DFT results

Formula, Symmetry, Case, Method, Principal component of A(¹⁴N) with the smallest absolute value [MHz], ¹⁴N HFC principal value Aii (second largest in magnitude) [MHz], Largest-magnitude principal value of the ¹⁴N hyperfine tensor [MHz], Part of the ¹⁴N hyperfine constant a_iso due to core-electron spin polarization [MHz]
β-Si3N4, P63/m, "rhodium at an interstitial site (Rh_i), charge +2, spin 1/2, about Ci symmetry, nucleus: N with 3 Si at 1.75 to 1.76 Å and 1 Rh at 2.49 Å, 2.49 Å from the atom with the most spin, mean of 2 alike", hybrid DFT (HSE06), 10.8, 10.9, 27.0, -5.03
BN, "F-43m, cubic", "Cu at the B position, charge 0, spin 1, about C2v symmetry, nucleus: N with 4 B at 1.55 to 1.57 Å, 4.02 Å from the atom with the most spin, mean of 4 alike", hybrid DFT (HSE06), 1.48, 1.49, 3.84, -0.67
wurtzite AlN, -, "platinum substituting for aluminum (Pt_Al), charge -2, spin 1/2, about C1 symmetry, nucleus: N with 3 Al at 1.80 to 1.84 Å and 1 Pt at 2.06 Å, 2.06 Å from the atom with the most spin", hybrid DFT (HSE06), -3.43, -5.21, 8.90, -2.96